Simulation summary

DFT-HSE06 predicts that CaAg2SnSe4 (I-42m) (in the unit cell of CaAg2SnS4) has a mean distance to the closest neighbouring atom of 2.521 Å and an average distance from the Se site to its 4 nearest neighbors of 2.573 Å.
r2SCAN+rVV10 predicts that Sn4H8N2S2 (C2/c) (+2% biaxial (001) strain at constant perpendicular cell length) has a mean distance to the closest neighbouring atom of 1.769 Å, a distance from hydrogen to the closest atom in its first coordination shell of 1.706 Å and a distance from hydrogen to the furthest atom in its first coordination sphere of 1.719 Å.
DFT-r2SCAN predicts that TiMo2Si3Ge3 (C2) (+2.4% strain along [010], no Poisson relaxation) has a mean distance to the closest neighbouring atom of 2.569 Å, a distance from silicon to the closest atom in its first coordination shell of 2.557 Å and a distance from silicon to the furthest atom in its first coordination sphere of 2.875 Å.
DFT-r2SCAN predicts that PbHgTe2 (C2/m) (-2.4% biaxial (010) strain at constant perpendicular cell length) has a mean distance to the closest neighbouring atom of 2.976 Å, a distance from tellurium to the closest atom in its first coordination shell of 2.922 Å and a distance from tellurium to the furthest atom in its first coordination sphere of 3.221 Å.
HSE06+D3 predicts that C2H10N2OSe3W (P2_1/c) (in the unit cell of C2H10N2OS3W) has a mean distance to the closest neighbouring atom of 1.326 Å and an average Se-site bond length (first coordination sphere) of 2.385 Å.
DFT-r2SCAN gives WRu8 (I4/mmm) (+3% shear strain between [001] and [110]) a mean distance to the closest neighbouring atom of 2.648 Å, a distance from ruthenium to the closest atom in its first coordination shell of 2.640 Å and a distance from ruthenium to the furthest atom in its first coordination sphere of 2.761 Å.
DFT-r2SCAN gives MnAu6Ag2 (C2/m) (+2.4% biaxial (100) strain at constant perpendicular cell length) a mean distance to the closest neighbouring atom of 2.897 Å, a distance from silver to the closest atom in its first coordination shell of 2.903 Å and a distance from silver to the furthest atom in its first coordination sphere of 3.028 Å.
DFT-PBEsol predicts that UCo2Ge2 (P4/mmm) has a mean distance to the closest neighbouring atom of 2.456 Å and an average distance from the Co site to its 4 nearest neighbors of 2.306 Å.
DFT-r2SCAN gives MgZn3S3Te (P3m1) (shear strain of +4.5% between the [0001] and [1-100] directions) a mean distance to the closest neighbouring atom of 2.381 Å, a distance from sulfur to the closest atom in its first coordination shell of 2.321 Å and a distance from sulfur to the furthest atom in its first coordination sphere of 2.457 Å.
DFT-r2SCAN predicts that Au3Hg2In3Se8 (P-4) (on the lattice of Ag3Hg2In3Se8) has a mean distance to the closest neighbouring atom of 2.631 Å and an average distance from the Au site to its 4 nearest neighbors of 2.620 Å.
r2SCAN+D3(BJ) predicts that VMoS2Se2 (R3m) (-2.4% biaxial (0001) strain at constant perpendicular cell length) has a mean distance to the closest neighbouring atom of 2.399 Å, a distance from sulfur to the closest atom in its first coordination shell of 2.324 Å and a distance from sulfur to the furthest atom in its first coordination sphere of 2.387 Å.
DFT-r2SCAN gives La3CuZn2CdSi2 (Amm2) (in the unit cell of Sc3CuZn2CdSi2) a mean distance to the closest neighbouring atom of 2.608 Å and an average distance from the La site to its 15 nearest neighbors of 3.101 Å.
DFT-PBEsol gives Mo3Pt12Al (P4/mmm) (in the unit cell of Cr3Pt12Al) a mean distance to the closest neighbouring atom of 2.724 Å and an average distance from the Mo site to its 12 nearest neighbors of 2.734 Å.
DFT-HSE06 predicts that Au2AlGaO4 (R-3m) (in the unit cell of Ag2AlGaO4) has a mean distance to the closest neighbouring atom of 1.994 Å and an average distance from the Au site to its 2 nearest neighbors of 2.100 Å.
DFT-r2SCAN predicts that Ca2ScTaO6 (P4/mmm) (in the unit cell of Sr2ScTaO6) has a mean distance to the closest neighbouring atom of 2.128 Å and an average distance from the Ca site to its 12 nearest neighbors of 2.887 Å.
DFT-r2SCAN predicts that HfAl4C5 (R-3m) (on the lattice of HfTi4C5) has a mean distance to the closest neighbouring atom of 2.181 Å and an average distance from the Al site to its 6 nearest neighbors of 2.183 Å.
DFT-PBEsol gives MgCrF5 (C2/c) (magnetic ordering: 90° spiral) a mean distance to the closest neighbouring atom of 1.895 Å.
DFT-r2SCAN predicts that Ir2NbGe2 (I4/mmm) (in the unit cell of Co2NbGe2) has a mean distance to the closest neighbouring atom of 2.374 Å and an average distance from the Ir site to its 4 nearest neighbors of 2.331 Å.
DFT-HSE06 gives Ge2Te5 (C2/m) (shear strain of +5.4% between the [100] and [010] directions) a mean distance to the closest neighbouring atom of 2.731 Å, a distance from tellurium to the closest atom in its first coordination shell of 2.639 Å and a distance from tellurium to the furthest atom in its first coordination sphere of 3.305 Å.
DFT-r2SCAN gives W4ReMo3Sn4 (Amm2) (+1.5% biaxial (100) strain at constant perpendicular cell length) a mean distance to the closest neighbouring atom of 2.751 Å, a distance from rhenium to the closest atom in its first coordination shell of 2.660 Å and a distance from rhenium to the furthest atom in its first coordination sphere of 3.206 Å.
DFT-HSE06 gives alpha-GeTe (R3m) (shear strain of +3% between the [1-100] and [11-20] directions) a mean distance to the closest neighbouring atom of 2.802 Å, a distance from germanium to the closest atom in its first coordination shell of 2.802 Å and a distance from germanium to the furthest atom in its first coordination sphere of 3.282 Å.
DFT-PBEsol predicts that FeCoC (P2/m) (AFM ↑↑↓↓) has a mean distance to the closest neighbouring atom of 1.884 Å.
DFT-PBEsol predicts that CsKLiSb (P2_1/m) (in the unit cell of CsRbLiSb) has a mean distance to the closest neighbouring atom of 3.208 Å and an average distance from the K site to its 14 nearest neighbors of 4.064 Å.
DFT-PBEsol gives Au2Ag2Sn3 (Amm2) (in the unit cell of Ni2Ag2Sn3) a mean distance to the closest neighbouring atom of 2.695 Å and an average distance from the Au site to its 10 nearest neighbors of 2.807 Å.